{"compound": "isolated B⁰–Cl⁰ atom pair", "system": "lowest-lying state found, unrestricted orbitals", "method": "scalar-relativistic r²SCAN", "excess of α over β electrons at an interatomic distance of 0.07 Å": 4, "excess of α over β electrons at an interatomic distance of 0.1 Å": 4, "excess of α over β electrons at an interatomic distance of 0.125 Å": 2, "excess of α over β electrons at an interatomic distance of 0.15 Å": 2, "excess of α over β electrons at an interatomic distance of 0.2 Å": 2, "excess of α over β electrons at an interatomic distance of 0.25 Å": 2}
{"compound": "isolated Sr⁰–Pt⁰ atom pair", "system": "lowest-lying state found, unrestricted orbitals", "method": "scalar-relativistic r²SCAN", "excess of α over β electrons at an interatomic distance of 0.35 Å": 4, "excess of α over β electrons at an interatomic distance of 0.4 Å": 4, "excess of α over β electrons at an interatomic distance of 0.5 Å": 2, "excess of α over β electrons at an interatomic distance of 0.6 Å": 2, "excess of α over β electrons at an interatomic distance of 0.7 Å": 2, "excess of α over β electrons at an interatomic distance of 0.8 Å": 0.00}
{"compound": "isolated S⁰–Tl⁰ atom pair", "system": "lowest-lying state found, unrestricted orbitals", "method": "scalar-relativistic LDA", "remark": "unlike r2SCAN's", "excess of α over β electrons at an interatomic distance of 0.3 Å": 1}
{"compound": "isolated N⁰–Ca⁰ atom pair", "system": "lowest-lying state found, unrestricted orbitals", "method": "scalar-relativistic r²SCAN", "excess of α over β electrons at an interatomic distance of 0.1 Å": 3, "excess of α over β electrons at an interatomic distance of 0.125 Å": 3, "excess of α over β electrons at an interatomic distance of 0.15 Å": 3, "excess of α over β electrons at an interatomic distance of 0.2 Å": 3, "excess of α over β electrons at an interatomic distance of 0.25 Å": 3, "excess of α over β electrons at an interatomic distance of 0.3 Å": 1}
{"compound": "isolated Ne⁰–Bi⁰ atom pair", "system": "lowest-lying state found, unrestricted orbitals", "method": "scalar-relativistic r²SCAN", "excess of α over β electrons at an interatomic distance of 1.2 Å": 1, "excess of α over β electrons at an interatomic distance of 1.3 Å": 1, "excess of α over β electrons at an interatomic distance of 1.4 Å": 1, "excess of α over β electrons at an interatomic distance of 1.5 Å": 1, "excess of α over β electrons at an interatomic distance of 1.6 Å": 1, "excess of α over β electrons at an interatomic distance of 1.8 Å": 1}
{"compound": "isolated Ge⁰–Hg⁰ atom pair", "system": "lowest-lying state found, unrestricted orbitals", "method": "scalar-relativistic r²SCAN", "excess of α over β electrons at an interatomic distance of 0.4 Å": 0.00, "excess of α over β electrons at an interatomic distance of 0.45 Å": 0.00, "excess of α over β electrons at an interatomic distance of 0.5 Å": 0.00, "excess of α over β electrons at an interatomic distance of 0.6 Å": 0.00, "excess of α over β electrons at an interatomic distance of 0.7 Å": 0.00, "excess of α over β electrons at an interatomic distance of 0.8 Å": 0.00}
{"compound": "isolated C⁰–Sc⁰ atom pair", "system": "lowest-lying state found, unrestricted orbitals", "method": "scalar-relativistic CCSD(T)", "remark": "unlike r2SCAN's", "excess of α over β electrons at an interatomic distance of 0.15 Å": 3, "excess of α over β electrons at an interatomic distance of 0.2 Å": 1}
{"compound": "an isolated pair of neutral Mn and Nb atoms", "system": "lowest electronic state found, spin-unrestricted", "method": "scalar-relativistic r²SCAN", "excess of α over β electrons at an interatomic distance of 0.6 Å": 2, "excess of α over β electrons at an interatomic distance of 0.7 Å": 0.00, "excess of α over β electrons at an interatomic distance of 0.8 Å": 0.00, "excess of α over β electrons at an interatomic distance of 0.9 Å": 0.00, "excess of α over β electrons at an interatomic distance of 1 Å": 0.00, "excess of α over β electrons at an interatomic distance of 1.1 Å": 0.00}
{"compound": "isolated Ru⁰–Rh⁰ atom pair", "system": "lowest-lying state found, unrestricted orbitals", "method": "scalar-relativistic Hartree-Fock", "remark": "unlike r2SCAN's", "excess of α over β electrons at an interatomic distance of 0.7 Å": 5, "excess of α over β electrons at an interatomic distance of 0.8 Å": 5, "excess of α over β electrons at an interatomic distance of 1 Å": 5}
{"compound": "isolated Mg⁰–Hf⁰ atom pair", "system": "lowest-lying state found, unrestricted orbitals", "method": "scalar-relativistic PBE0", "remark": "unlike r2SCAN's", "excess of α over β electrons at an interatomic distance of 0.3 Å": 0.00, "excess of α over β electrons at an interatomic distance of 2.2 Å": 2}
{"compound": "isolated Ne⁰–Rh⁰ atom pair", "system": "lowest-lying state found, unrestricted orbitals", "method": "scalar-relativistic Hartree-Fock", "remark": "unlike r2SCAN's", "excess of α over β electrons at an interatomic distance of 0.2 Å": 5, "excess of α over β electrons at an interatomic distance of 0.6 Å": 3, "excess of α over β electrons at an interatomic distance of 1.8 Å": 3}
{"compound": "isolated As⁰–Tc⁰ atom pair", "system": "lowest-lying state found, unrestricted orbitals", "method": "scalar-relativistic r²SCAN", "remark": "spin-contaminated, so the true ground state's may differ", "excess of α over β electrons at an interatomic distance of 0.3 Å": 0.00, "excess of α over β electrons at an interatomic distance of 1.2 Å": 0.00, "excess of α over β electrons at an interatomic distance of 2.2 Å": 4}
{"compound": "isolated Cl⁰–Zn⁰ atom pair", "system": "lowest-lying state found, unrestricted orbitals", "method": "scalar-relativistic r²SCAN", "excess of α over β electrons at an interatomic distance of 0.2 Å": 3, "excess of α over β electrons at an interatomic distance of 0.25 Å": 3, "excess of α over β electrons at an interatomic distance of 0.3 Å": 1, "excess of α over β electrons at an interatomic distance of 0.35 Å": 1, "excess of α over β electrons at an interatomic distance of 0.4 Å": 3, "excess of α over β electrons at an interatomic distance of 0.45 Å": 3}
{"compound": "an isolated pair of neutral V and I atoms", "system": "lowest electronic state found, spin-unrestricted", "method": "scalar-relativistic LDA", "remark": "unlike r2SCAN's", "excess of α over β electrons at an interatomic distance of 0.3 Å": 2, "excess of α over β electrons at an interatomic distance of 0.35 Å": 2, "excess of α over β electrons at an interatomic distance of 1.3 Å": 4, "excess of α over β electrons at an interatomic distance of 1.5 Å": 2, "excess of α over β electrons at an interatomic distance of 1.6 Å": 2}
{"compound": "isolated He⁰–Cs⁰ atom pair", "system": "lowest-lying state found, unrestricted orbitals", "method": "scalar-relativistic r²SCAN", "excess of α over β electrons at an interatomic distance of 0.45 Å": 1, "excess of α over β electrons at an interatomic distance of 0.5 Å": 1, "excess of α over β electrons at an interatomic distance of 0.6 Å": 1, "excess of α over β electrons at an interatomic distance of 0.7 Å": 1, "excess of α over β electrons at an interatomic distance of 0.8 Å": 1, "excess of α over β electrons at an interatomic distance of 0.9 Å": 1}
{"compound": "isolated F⁰–Os⁰ atom pair", "system": "lowest-lying state found, unrestricted orbitals", "method": "scalar-relativistic CCSD(T)", "remark": "unlike r2SCAN's", "excess of α over β electrons at an interatomic distance of 0.6 Å": 1}